Calculated properties

Compound & Symmetry & System & Theory & Result & observed \\
\hline
monoclinic FeIrO4 & P2/c & temperature: 300 & Boltzmann equation in r2SCAN & average phonon broadening relative to mode frequency at 300 K from the BTE with the r2SCAN functional 1.36 %; relative coherence contribution to the lattice thermal conductivity at 300 K (BTE, r2SCAN) 1.94 % & - \\
triclinic InGa7O12 & P-1 & - & r2SCANh & enthalpy of formation -2.1 eV per atom & - \\
monoclinic SbAsSe3 & P21/c & temperature: 300 & Boltzmann equation in r2SCAN+rVV10 & isotropically averaged lattice contribution to the thermal conductivity at 300 K (vdW-corrected r2SCAN) 1.64 W/mK; lattice contribution to the thermal conductivity along the least conducting axis at 300 K, calculated by solving the BTE with the r²SCAN functional 0.64 W/mK; max/min LTC anisotropy at 300 K (DFT-r2SCAN + BTE) 4.20; average phonon broadening relative to mode frequency at 300 K from the BTE with the r2SCAN functional 1.36 %; relative coherence contribution to the lattice thermal conductivity at 300 K (BTE, r2SCAN) 4.86 % & - \\
triclinic In5SnAs3Te & P1 & - & HSE06 & theoretical E_g^dir 0.30 eV & - \\
orthorhombic selenium tetrafluoride (SeF4) & P212121 & - & HSE06 & theoretical band gap 6.1 eV & - \\
TbGa3(BO3)4 & R32 & - & r²SCAN & volumetric mass density 5.22 g cm⁻³; signed distance to the hull of all other phases (positive above) 7 meV per atom & - \\
orthorhombic Cs2Zn3SnP4 & C222 & - & HSE06 & theoretical band gap 0.9 eV & - \\
wurtzite-stannite copper zinc germanium sulfide & - & - & r2SCAN+rVV10 & volumetric mass density 4.46 g cm⁻³; signed distance to the hull of all other phases (positive above) 6 meV per atom; E_coh 3.84 eV per atom & density 4.35 g/cm³ (orthorhombic wurtz-stannite, calculated from X-ray cell) \\